Calculated properties

[r2SCAN+rVV10] Ce-substituted ZrO2 with the tetragonal P42/nmc structure and an Ce cation fraction of 6.25%, σ = 0, single SQS configuration, Zr30Ce2O64 (remark: not checked against measurements): computed bandgap (counting any defect levels) = 2.8 eV
[LAK on r2SCAN geometries] InGaZnO4 in a low-density amorphous state at 5.53 g/cm³, O atom (bonded to 1 In and 2 Ga; 2.82 Å from the defect) at interstitial H (charge +1; as a hydroxyl; nearest metals Ga at 2.3 Å, Zn at 2.6 Å, Zn at 2.7 Å, Ga at 2.9 Å and In at 3.1 Å) (remark: such values missed their lab check; a learned potential made the glass): C_Q (e²qQ/h) of ¹⁷O = 3.39 MHz
[r2SCAN-D4/SMD//B3LYP-D4] aqueous reaction of water with the SiO2 model cluster Si(OH)2F-OSi(OH)3 that breaks the Si–O bond, in neat water with 3 additional explicit waters, associative route (remark: this method missed its lab check; the change with temperature is unreliable): log10 of the Eyring rate constant per bond (s⁻¹) in pure water at 80 °C = 4.6, log10 of the Eyring rate constant per bond (s⁻¹) in pure water at 160 °C = 4.3
[a collision-limit estimate on PBE0-D3(BJ)] gas-phase reaction [ZnCl(SMe)]2 → 2 ZnCl(SMe) (remark: not checked against measurements): log10 of an upper bound on the high-pressure rate constant in s⁻¹ at 200 °C = 4.0, log10 of an upper bound on the high-pressure rate constant in s⁻¹ at 300 °C = 6.7, log10 of an upper bound on the high-pressure rate constant in s⁻¹ at 400 °C = 8.6
[r2SCAN + T-matrix and Boltzmann transport] bromellite (beryllium oxide), N dopant on an O site, neutral spin-1/2 center, direction-averaged (remark: this method missed its lab check; leaves out scattering by the defect's spin or reorientation): lattice heat conductivity for 1 × 10¹⁷ defects per cubic centimetre at 300 K = 353 W m⁻¹ K⁻¹, κ_lat(300 K) at a defect concentration of 1×10¹⁸ cm⁻³ = 350 W m⁻¹ K⁻¹, phononic thermal conductivity at 300 K with 1 × 10¹⁹ defects per cubic centimetre = 323 W m⁻¹ K⁻¹, phonon thermal conductivity at 300 K and a defect density of 1 × 10²⁰ cm⁻³ = 206 W m⁻¹ K⁻¹, κ_L at 300 K with 1 × 10²¹ defects/cm³ = 70.2 W m⁻¹ K⁻¹
[r2SCAN+rVV10] a shorted capacitor of tetragonal (P4mm) PbTiO3 (001) between Pt(001) electrodes, 9 cation planes thick, ending in PbO, fcc Pt strained to fit the film, abrupt single-domain model (remark: not checked against measurements): average out-of-plane polar off-centering of cations relative to anions in the bulk = 0.41 Å
[r2SCAN+rVV10] one Ir atom on free-standing monolayer 1H-MoTe2 with two Te vacancies, one in each face and as close as they can be, where it lands: Ir Bader charge = -0.74 e, Hirshfeld magnetic moment of Ir = 0.22 μB, M_tot = 1 μB, nearest-neighbor Ir–Mo distance = 2.38 Å
[PBEsol ΔSCF on r2SCAN+rVV10 geometries] Ru(0001)-(2×2) with 0.25 ML of O in hcp sites, surface Ru atom (bonded to O and 9 Ru, and to Ru of the adsorbate; 1.1 Å below the adsorbate-free surface's top heavy atom; one of 3 alike) beside the adsorbed product of the step Ru(EtCp)2 → Ru(EtCp)* + EtCp*, areal coverage of 0.99 per square nanometer (remark: its lab check passed, but had no case like this; the product may have lower forms): Ru 3d5/2 core-electron binding energy (CEBE) from E_F on a scale anchored to one measured line = 280.15 eV, ΔBE(Ru 3d5/2) vs. the substrate peak = 0.16 eV